Computed values

[rev-vdW-DF2] adlayer of MoCp on Mo(321), cell cross-section 1.67 nm^2 (remark: not checked against measurements; a forced packing, past saturation): adsorbate formation energy averaged over the layer, 4.8 nm⁻², with chemical potentials set by Mo(s), CH4(g) and H2(g) = 4.93 eV
[LC-ωPBE-D3(BJ)/SMD//B3LYP-D4] cleavage of the Si–N bond in the silicon nitride model cluster Si(NH2)3-NH2 by aqueous OH⁻ in the presence of N(CH3)4⁺, extra explicit H2O: 3, etchant: 1 mol/L, preassociated, mechanism: associative (remark: this method missed its lab check): relative Gibbs energy of the pre-reactive complex (25 °C, separated reactants as zero) = 24.3 kJ mol⁻¹, relative Gibbs energy of TS1 (Si-O formation, 25 °C, separated reactants taken as zero) = 71.3 kJ mol⁻¹, Gibbs energy change from the separated reactants to the first intermediate (adduct) at 25 °C = 47.4 kJ mol⁻¹, ΔG(separated reactants → adduct Int2) at 25 °C = 17.9 kJ mol⁻¹, relative Gibbs energy of TS3 (Si-N scission, 25 °C, separated reactants = 0) = 19.5 kJ mol⁻¹, ΔG_PC relative to isolated reactants (T = 25 °C) = -33.7 kJ mol⁻¹